| Crystal | Space group | Theory | Result |
|---|---|---|---|
| SrErCuTe₃ (strontium erbium copper telluride) | Cmcm, No. 63 | r2SCAN+rVV10 | principal EFG component Vzz at the Sr site -2.31 ×10²¹ V/m²; strontium electric field gradient (EFG) asymmetry parameter 0.43; abs(CQ) for Sr 17.0 MHz; highest NQR transition frequency for Sr 2.79 MHz; principal EFG component Vzz at the Cu site 0.72 ×10²¹ V/m²; copper electric field gradient (EFG) asymmetry parameter 0.55 |
| RbBiSnS₃ (rubidium bismuth tin sulfide) | P2₁/m, No. 11 | r2SCAN+rVV10 | E_hull 34 meV/atom; cohesive energy per atom 3.44 eV/atom; ρ 4.81 g/cm^3; spin-orbit-corrected formation energy per atom -0.702 eV/atom |
| BaGdZn₃GaO₇ | P6₃mc, No. 186 | r2SCAN shifted to the HSE06 gap | E_onset (direct absorption, α = 1/μm) 3.95 eV; computed energy difference ΔE (absorption onset minus band gap) 0.07 eV; E_onset (direct absorption, α = 10/μm) 5.04 eV; α at 589 nm (direct transitions only) 0.00 per μm; photovoltaic efficiency limit of a 0.5 μm film from direct optical transitions 0.1 % |
| La-Mg compound La₅Mg₂ | C2/m, No. 12 | r²SCAN | compression modulus 28 GPa |